DFT results

GGA-PBEsol predicts that Cd(Al) (14-fold site) in Al3Cu2Ir in C2/m (sublattice concentration 1/12) has a substitution energy E_sub of 0.87 eV.

SevenNet-l3i5+D3(BJ) (machine-learned potential) predicts that As(N) in Ga3NP2 in P3m1 (sublattice concentration 1/4) has a substitution energy E_sub of -0.66 eV.

SevenNet-l3i5 (machine-learned potential) gives Cl(O) (site 1 of 2) in AlGaO3 in R32 (sublattice concentration 1/24) a substitution energy E_sub of 5.11 eV.

GGA-PBE gives Mg(Ag) in silver (Ag) (sublattice concentration 1/27) (remark: doubtful) a substitution energy E_sub of -0.81 eV.

GGA-PBE predicts that Ca(Sc) (site 2 of 3) in YScN2 in P3m1 (sublattice concentration 1/9) has a substitution energy E_sub of 2.87 eV.

GGA-PBE predicts that In(Sn) in ordered Sn0.2Si0.8C in R3m (sublattice concentration 1/4) (remark: doubtful) has a substitution energy E_sub of 0.66 eV.

GGA-PBEsol gives Ge(Si) in AlNaSi in P4/nmm (sublattice concentration 1/8) a substitution energy E_sub of -0.29 eV.

GGA-PBE gives Ga(Mg) (site 2 of 3) in Al2Mg3O6 in R3m (sublattice concentration 1/12) (remark: doubtful: it includes the strain energy of another functional's geometry) a substitution energy E_sub of 3.20 eV.

DFT-LDA predicts that Al(Si) in ZnMgSiO4 in Imma (sublattice concentration 1/8) (remark: doubtful: it includes the strain energy of another functional's geometry) has a substitution energy E_sub of 0.59 eV.

GGA-PBE gives Ga(In) in ordered Sc0.75In0.25N in Pmmm (sublattice concentration 1/4) (remark: doubtful: it includes the strain energy of another functional's geometry) a substitution energy E_sub of -0.59 eV.

r²SCAN predicts that La(Y) in GaAuScY in P-43m (sublattice concentration 1/8) (remark: doubtful: it includes the strain energy of another functional's geometry) has a substitution energy E_sub of 0.40 eV.

TPSS gives B(Si) (site 2 of 5) in Ge7Si5 in P3m1 (sublattice concentration 1/15) (remark: doubtful: it includes the strain energy of another functional's geometry) a substitution energy E_sub of 0.84 eV.

PET-OMat-S (machine-learned potential) predicts that Si substituting for Al in LiRhAl2 in Fm-3m (1 in 16) has a substitution energy E_sub of 0.24 eV.

r²SCAN gives N(C) in LiC in Immm (sublattice concentration 1/16) a substitution energy E_sub of -0.37 eV.

r²SCAN predicts that Ag(Mg) in cubic Laves phase LaMg2 (sublattice concentration 1/16) has a substitution energy E_sub of -0.20 eV.

GGA-PBE gives Ge(Sb) (site 4 of 4) in ordered Ba0.5Ca0.5Sb2 in Pm (sublattice concentration 1/16) a substitution energy E_sub of 0.19 eV.

GGA-PBE gives Cu(Zn) in ordered Mg0.75Zn0.25O in P2/m (sublattice concentration 1/4) a substitution energy E_sub of 2.02 eV.

GGA-PBE predicts that O(N) in a sheet of Y2BNBr2 (sublattice concentration 1/4) has a substitution energy E_sub of -2.22 eV.

PET-MAD-S 1.6 (machine-learned potential) gives Cd(Al) in AlNi4La in P-6m2 (sublattice concentration 1/6) a substitution energy E_sub of 1.41 eV.

GGA-PBEsol predicts that Hg(Li) in LiNbO3-type lithium tantalate (sublattice concentration 1/8) has a substitution energy E_sub of 5.85 eV.

r²SCAN predicts that Sn(In) in In4CdZnO8 in I-4m2 (sublattice concentration 1/8) (remark: doubtful) has a substitution energy E_sub of 0.69 eV.

PET-OMAD-S+D3(BJ) (machine-learned potential) predicts that Cl(S) in SnZrSSe3 in P3m1 (sublattice concentration 1/4) has a substitution energy E_sub of -0.30 eV.

PET-OMat-S (machine-learned potential) predicts that In(Cd) in ordered CdSe0.75S0.25 in P-43m (sublattice concentration 1/16) has a substitution energy E_sub of 0.34 eV.

DFT-LDA predicts that Ni(Ti) in cubic strontium titanate (sublattice concentration 1/8) has a substitution energy E_sub of 8.15 eV.